{"formula": "BaPtZn3 intermetallic", "sg": "Cmc21", "case": "(010) surface, film thickness 12.0 Å", "xc": "PBEsol", "γ_surf [J m⁻²]": 0.6}
{"formula": "LaLuGa2O6 (lanthanum lutetium gallium oxide)", "sg": "R32", "xc": "r2SCAN", "remark": "doubtful: the cell and its end members may not have kept one structure", "ΔH_mix relative to LaGaO3 (R-3c) and LuGaO3 (R-3c) [meV atom⁻¹]": 20.16}
{"formula": "SnTaSSe3", "sg": "Pm", "case": "sheet, 4-layer", "xc": "r2SCAN+D3(BJ)", "electronic DOS in a window of about ±0.2 eV centered on the Fermi energy [states/eV per atom]": 0.388}
{"formula": "Fe5WSi4 (iron tungsten silicide)", "sg": "P4/mmm", "case": "(110) surface, film thickness 5.8 Å", "xc": "r2SCAN", "workfunction [eV]": 4.8}
{"formula": "MgCd2ZnO4 (magnesium cadmium zinc oxide)", "sg": "P3m1", "case": "neutral Cd monovacancy (VCd) (site 2 of 4), periodic cell with 48 atoms", "xc": "PBEsol", "remark": "doubtful: the moment doesn't fit the electron count, so bands are partly filled on this k-mesh", "total spin moment ms of the cell [μ_B]": 1.296, "largest atomic spin magnetic moment [μ_B]": 0.289}
{"formula": "delafossite silver aluminium oxide", "sg": "R-3m", "case": "vanadium at the Ag position, substitution level 1/7", "xc": "PBEsol", "remark": "doubtful: the moment doesn't fit the electron count, so bands are partly filled on this k-mesh", "total spin moment ms of the cell [μ_B]": 3.525, "largest atomic spin magnetic moment [μ_B]": 2.476}
{"formula": "WTaS2Se2", "sg": "R3m", "xc": "rVV10", "formation energy [eV per atom]": -0.8}
{"formula": "Mg3Zn3S5Se", "sg": "Cm", "case": "(010) surface, 17.7 Å film", "xc": "mTASK", "calculated bandgap [eV]": 4.8}
{"formula": "Mg6PtIn2 intermetallic", "sg": "P31m", "case": "Ag at the In position (AgIn), substitution level 1/12", "xc": "r2SCAN", "unit cell dimension a [Å]": 8.020, "unit cell dimension c [Å]": 3.370, "average of the 11 shortest interatomic distances from the doping site [Å]": 3.040, "volume change per atom [%]": -1.171}
{"formula": "Ag2H2F5 (100) surface", "sg": "Immm", "case": "film thickness 3.5 Å", "xc": "HSE06", "workfunction [eV]": 8.5}
{"formula": "Hf2ZrTaSe8 (hafnium zirconium tantalum selenide)", "sg": "Pm", "case": "sheet, thickness 1 layer", "xc": "rev-vdW-DF2", "formation energy [eV per atom]": -1.1}
{"formula": "Y3Ag4InS8 (yttrium silver indium sulfide)", "sg": "C2/m", "case": "Co at the Ag position (CoAg) (site 1 of 3), substitution level 1/8", "xc": "HSE06", "remark": "doubtful", "calculated largest energy gap near the Fermi level [eV]": 1.218, "total spin moment ms of the cell [μ_B]": 2}
{"formula": "Mo4TiS8Se2", "case": "sheet", "xc": "HISS+SOC", "remark": "doubtful", "E_vac − E_VBM [eV]": 6.1}
{"formula": "Y2HfGa2", "case": "(100) film, about 14 Å thick (on the ordered crystal's own axes), with Pb for the outermost Ga", "xc": "HSE03", "electronic DOS in a window of about ±0.2 eV centered on the Fermi energy [states/eV per atom]": 0.874}
{"formula": "Ti6ZnBi intermetallic", "sg": "P-6m2", "case": "neutral Ti monovacancy (VTi) (site 1 of 2), periodic cell with 24 atoms", "xc": "r2SCAN", "electronic DOS in a window of about ±0.4 eV centered on the Fermi energy [states/eV per atom]": 1.131}
{"formula": "AlCuPtY3Mg3", "sg": "P3", "case": "neutral Al-on-Mg antisite defect (AlMg), 27-atom cell, chemical potentials of the pure elements", "xc": "optB88-vdW", "remark": "doubtful: it includes the strain energy of another functional's geometry", "defect formation enthalpy ΔHf [eV]": -0.6}
{"formula": "Ba4SnP", "sg": "P4/mmm", "xc": "MACE-MPA-0 (machine-learned potential)", "remark": "without LO-TO splitting", "ω_max(Γ) [cm^-1]": 118}
{"formula": "SrAg3Ga", "sg": "I4mm", "case": "neutral Ga interstitial, 25-atom cell, from the pure elements", "xc": "r2SCAN", "defect formation enthalpy ΔHf [eV]": 0.5}
{"formula": "VHfTaC3 (vanadium hafnium tantalum carbide)", "sg": "P3m1", "xc": "HSE06", "electronic DOS in a window of about ±0.4 eV centered on the Fermi energy [states/eV per atom]": 0.224}
{"formula": "HgAg2GeSSe3", "sg": "Cm", "xc": "HSE06", "shortest interatomic contact [Å]": 2.236}
{"formula": "PdAg5Sn2 intermetallic", "sg": "P3m1", "case": "(11-20) surface, film thickness 7.7 Å", "xc": "HSE06", "calculated bandgap [eV]": 0.0}
{"formula": "LaCoSi3 (lanthanum cobalt silicide)", "sg": "I4mm", "case": "(100) surface, film thickness 8.3 Å", "xc": "r2SCAN", "electronic DOS in a window of about ±0.2 eV centered on the Fermi energy [states/eV per atom]": 0.500}
{"formula": "Sr4RhAg", "case": "(010) film, about 14 Å thick (on the ordered crystal's own axes), with Ca for the outermost Sr", "xc": "PBEsol", "nearest-neighbor distance averaged over all atoms [Å]": 3.044, "thickness t measured between outermost atomic centres [Å]": 11.60, "separation between a replacement atom and the closest atom in the rest of the thin film [Å]": 2.870}
{"formula": "Hf2Sn3Se10 (hafnium tin selenide)", "sg": "C2/m", "case": "sheet, thickness 1 layer", "xc": "rVV10", "remark": "doubtful", "workfunction [eV]": 6.0}
{"formula": "CaIr2Sn2", "sg": "P4/nmm", "xc": "PET-MAD-S 1.6 (machine-learned potential)", "atomic volume [Å3/atom]": 21}
{"formula": "UCuO4", "sg": "P21/c", "case": "(001) surface, 11.4 Å film", "xc": "r2SCAN", "γ_surf [J m⁻²]": 0.8}
{"formula": "SrMgTiPt2 intermetallic", "sg": "I-4m2", "case": "(100) surface, film thickness 4.3 Å", "xc": "PBEsol", "workfunction [eV]": 3.1}
{"formula": "Fe2Pd3Ni intermetallic", "case": "(100) film, ~12 Å thick ({112} of the parent tetragonal lattice)", "xc": "PBEsol", "workfunction [eV]": 4.4}
{"formula": "MgCu9Sn2 intermetallic", "sg": "R-3m", "case": "Zn at the Cu position (ZnCu) (site 1 of 3), 11.1% Zn-doped", "xc": "r2SCAN", "electronic DOS in a window of about ±0.4 eV centered on the Fermi energy [states/eV per atom]": 0.296}
{"formula": "Mo2SSe2Te", "sg": "Cm", "xc": "r2SCAN+D3(BJ)", "formation energy [eV per atom]": -0.7}
{"formula": "NiMnSe2O8", "sg": "P-3m1", "case": "neutral Mn-on-Se antisite defect (MnSe), periodic cell with 36 atoms", "xc": "r2SCAN", "remark": "not the ground state", "total spin moment ms of the cell [μ_B]": 22, "largest atomic spin magnetic moment [μ_B]": 4.422}
{"formula": "Ba4CaInAl5", "sg": "P-6m2", "case": "neutral In-on-Ca antisite, 44-atom cell, from the pure elements", "xc": "HSE06", "remark": "doubtful: it includes the strain energy of another functional's geometry", "defect formation enthalpy ΔHf [eV]": 0.5}